DFT results

We ran r²SCAN on the (210) surface of Ti4ON3 in Pm-3m (ending in TiO (out of Ti2ON) over Ti2N2) and found that its work function Φ is 2.40 eV.
When the (110) surface of K2PdAs2 in Cmcm (ending in K over As) is calculated with r²SCAN+rVV10, the E_surf is 0.36 J/m².
We ran r²SCAN+rVV10 on the (110) facet of cesium palladium antimonide Cs2PdSb2 in Cmcm (outermost layer Cs, subsurface Sb and Cs) and found that its E_surf is 0.26 J/m².
When Li replacing Zn (LiZn) in ZrCuSiAs-type LaZnAsO is calculated with DD-RSH-CAM, the (0/-1) acceptor level above the valence band is 0.01 eV and the (0/-1) acceptor level below the conduction band is 1.55 eV.
When the (101) facet of stibnite antimony trisulfide (outermost layer S, subsurface S, from the bulk band edges) is calculated with HSE06, the ionization potential (IP) is 6.29 eV.
When a neutral O vacancy (VO) in dicalcium cuprate (Ca2CuO3) in Immm (2d site (0.5, 0, 0.5), under O-rich conditions) is calculated with r²SCAN, the formation energy without structural relaxation is 3.59 eV and the change in total magnetic moment is 0.0 μ_B.
We ran r²SCAN with HSE06 band edges on Al on Sn's site in Mg2SnGeP4 in I-4 (in the growth that favours it most) (remark: further charges may be stable) and found that its defect formation energy at mid-gap is 0.42 eV.
We ran r²SCAN on Ge replacing Y neighboring N replacing O (GeY–NO) in C-type yttrium oxide (remark: some electrons of Ge_Y–N_O(-3) may be the host's own; some electrons of Ge_Y(-2) may be the host's own) and found that its E_bind (positive means attraction) for Ge_Y′′ + N_O′ ⇌ (Ge_Y-N_O)′′′ is 0.12 eV.
We ran r²SCAN+rVV10 with HSE06 band edges on As vacancy in β-As2Te3 in R-3m (in the growth that favours it most) and found that its defect formation energy at mid-gap is -0.08 eV.
When Si replacing P (SiP) in cobalt diphosphide (CoP2) in P2_1/c (at (0.34, 0.63, 0.13), Wyckoff 4e, for the growth condition that minimizes the defect's E_f) is calculated with r²SCAN with HSE06 band edges, the formation energy in the 0 charge state with the Fermi level at the valence band maximum is 1.28 eV and the formation energy in the -1 charge state with the Fermi level at the valence band maximum is 1.29 eV.
When a dilute solid solution of antimony in ε-ditungsten carbide is calculated with r²SCAN (remark: it replaces W), the solution energy E_sol at solute saturation is 4.50 eV and the volume change ΔV is 6.2 Å³ per solute atom.
We ran r²SCAN with HSE06 band edges on a B vacancy (VB) in α-lithium orthoborate and found that its (-1/-2) double acceptor level above the valence band is 3.62 eV, its (-1/-2) double acceptor level below the conduction band is 3.65 eV, its (-2/-3) triple acceptor level above the valence band is 4.00 eV and its (-2/-3) triple acceptor level below the conduction band is 3.27 eV.
We ran HSE06 on NaYAt4 in P2/m and found that its computed Eg (monolayer) is 2.82 eV.
We ran r²SCAN+rVV10 with HSE06 band edges on N replacing Se (NSe) in ScSiSe3 in R-3 (in the growth environment that most promotes this defect) (remark: further charges may be stable) and found that its formation energy in the +1 charge state with the Fermi level at the valence band maximum is 2.08 eV and its formation energy in the -1 charge state with the Fermi level at the valence band maximum is 3.79 eV.
When Cr on Bi's site in YBiO4 in P2/c is calculated with r²SCAN with HSE06 band edges (remark: further charges may be stable), the unpaired-spin count for q = +1 is 0.00 and the unpaired-spin count for q = 0 is 1.
We ran r²SCAN on the (001) surface of Sc3S4 in C2/m (ending in S over Sc) and found that its displacement of surface sulfur atoms away from the middle of the slab is -0.02 Å.